First-principles data

## ThY₂Si₄ (space group Immm, No. 71)
DFT (r2SCAN) results
mean Bader basin volume (Y): 16.6 Å³
mean Bader basin volume (Th): 23.1 Å³
mean Bader basin volume (Si): 22.9 Å³

## C₆H₆IKO₄S (space group P2₁/c, No. 14)
r2SCAN+rVV10 results
mean Bader basin volume (K): 18.9 Å³
mean Bader basin volume (H): 5.2 Å³
mean Bader basin volume (C): 11.5 Å³
mean Bader basin volume (O): 17.7 Å³
mean Bader basin volume (S): 5.0 Å³
mean Bader basin volume (I): 43.5 Å³

## TiYP (space group P4/nmm, No. 129)
DFT (r2SCAN) results
mean Bader basin volume (Y): 17.3 Å³
mean Bader basin volume (Ti): 13.0 Å³
mean Bader basin volume (P): 26.3 Å³

## Zn₇Au₂Mg₃ (space group R3̄m, No. 166)
DFT (r2SCAN) results
mean Bader basin volume (Mg): 6.9 Å³
mean Bader basin volume (Au): 24.2 Å³
mean Bader basin volume (Zn): 18.3 Å³

## Au3Ga2Bi (space group Pmmn)
DFT (r2SCAN) results
mean Bader basin volume (Au): 23.5 Å³
mean Bader basin volume (Ga): 14.5 Å³
mean Bader basin volume (Bi): 24.8 Å³

## Ga₂Pt₄Ni₃ (space group C2/m, No. 12)
DFT (r2SCAN) results
mean Bader basin volume (Ni): 10.5 Å³
mean Bader basin volume (Pt): 17.2 Å³
mean Bader basin volume (Ga): 10.3 Å³

## TaMnTe₄ (space group C2/m, No. 12)
r2SCAN+rVV10 results
mean Bader basin volume (Mn): 12.6 Å³
mean Bader basin volume (Ta): 15.7 Å³
mean Bader basin volume (Te): 34.6 Å³

## Cu₂Ni₆N (space group Fm3̄m, No. 225)
DFT (r2SCAN) results
mean Bader basin volume (Ni): 10.4 Å³
mean Bader basin volume (Cu): 11.2 Å³
mean Bader basin volume (N): 7.2 Å³

## BiIr₂Ti₂Sb (space group Pm, No. 6)
DFT (r2SCAN) results
mean Bader basin volume (Ti): 11.0 Å³
mean Bader basin volume (Ir): 25.1 Å³
mean Bader basin volume (Bi): 24.5 Å³
mean Bader basin volume (Sb): 22.5 Å³

## InZn₂Rh (space group I4̄m2, No. 119)
DFT (r2SCAN) results
mean Bader basin volume (Rh): 18.7 Å³
mean Bader basin volume (Zn): 13.0 Å³
mean Bader basin volume (In): 16.6 Å³

## La₂Cs₃Br₉ (space group R3̄c, No. 167)
r2SCAN+rVV10 results
mean Bader basin volume (Cs): 40.5 Å³
mean Bader basin volume (La): 21.9 Å³
mean Bader basin volume (Br): 41.3 Å³

## Pu₂BiNa₃Te₆ (space group C2/m, No. 12)
r2SCAN+rVV10 results
mean Bader basin volume (Na): 10.2 Å³
mean Bader basin volume (Bi): 26.1 Å³
mean Bader basin volume (Pu): 23.4 Å³
mean Bader basin volume (Te): 47.7 Å³

## NbTeO₅ (space group P1, No. 1)
DFT (r2SCAN) results
mean Bader basin volume (Nb): 9.4 Å³
mean Bader basin volume (Te): 11.4 Å³
mean Bader basin volume (O): 13.3 Å³

## Sm₄Si₂O₇S₃ (space group I4₁/amd, No. 141)
DFT (r2SCAN) results
mean Bader basin volume (Sm): 15.8 Å³
mean Bader basin volume (Si): 2.8 Å³
mean Bader basin volume (O): 13.5 Å³
mean Bader basin volume (S): 27.1 Å³

## V12Pt3Al (space group Pmmm)
DFT (r2SCAN) results
mean Bader basin volume (V): 11.4 Å³
mean Bader basin volume (Pt): 22.4 Å³
mean Bader basin volume (Al): 14.0 Å³

## SnNb₄C₂N (space group P6̄m2, No. 187)
DFT (r2SCAN) results
mean Bader basin volume (Nb): 12.5 Å³
mean Bader basin volume (Sn): 23.9 Å³
mean Bader basin volume (C): 11.2 Å³
mean Bader basin volume (N): 12.2 Å³